tetragonal GdVO4 (gadolinium vanadate) [I41/amd], (001) biaxial strain, ε = +2%
functional: DFT (PBE)
net magnetic moment: 1.17 μB/atom

rhombohedral GaFe3O6 [R3], using the InFe3O6 cell parameters
functional: PBE+U
net magnetic moment: 0.50 μB/atom

L10-ordered IrMn, (110) biaxial strain, ε = -2.4%
functional: DFT (PBE)
net magnetic moment: 0.00 μB/atom

orthorhombic TiV3O8 [Pmmm]
functional: DFT (PBE)
net magnetic moment: 0.25 μB/atom

cubic Sr4Mn6O18I [I23]
functional: PBE+U
net magnetic moment: 0.45 μB/atom

orthorhombic Fe2RuNiB2 [Fmm2]
functional: DFT (PBE)
net magnetic moment: 0.80 μB/atom

MnAlSn [P4/nmm]
functional: DFT (LDA)
net magnetic moment: 0.56 μB/atom

monoclinic Pt4Ni4Ge3V5 [Pm]
functional: DFT (PBEsol)
net magnetic moment: 0.07 μB/atom

cubic PbSrCrBiSe6 [F-43m]
functional: DFT (PBE)
net magnetic moment: 0.26 μB/atom

tetragonal W4CrN5 [I4/m], under 3 GPa pressure
functional: DFT (PBE)
net magnetic moment: 0.33 μB/atom

tetragonal Na2MnTiF8 [I-4]
functional: DFT (r2SCAN)
net magnetic moment: 0.42 μB/atom

cubic perovskite KNiF3 [Pm-3m], -1.5% biaxial strain in the (001) plane
functional: DFT (PBE)
net magnetic moment: 0.00 μB/atom

tetragonal SrMnSbF [P4/nmm], uniaxial strain ε = -1.5% along [001]
functional: DFT (PBEsol)
net magnetic moment: 0.00 μB/atom

tetragonal CuSn2ZnO4 [P4/nmm], using the CdSn2ZnO4 cell parameters
functional: optB86b-vdW
remark: doubtful
net magnetic moment: 0.04 μB/atom

tetragonal ZrCrN2 [P4/mmm]
functional: PW91
net magnetic moment: 0.71 μB/atom

trigonal MnVP2 [P-3m1]
functional: DFT (PBEsol)
net magnetic moment: 0.41 μB/atom